DFT results

Li2InAlSe4 (space group I-4)
functional: HSE06@PBE
calculated widest gap in the density of states around EF: 3.110 eV
calculated occupied-unoccupied gap: 3.110 eV

calcite-type CoCO3, neutral carbon monovacancy (V_C), cell size N_atoms = 40
functional: r2SCAN
remark: doubtful: the moment doesn't fit the electron count, so bands are partly filled on this k-mesh
calculated widest gap in the density of states around EF: 0.497 eV
calculated occupied-unoccupied gap: 0.000 eV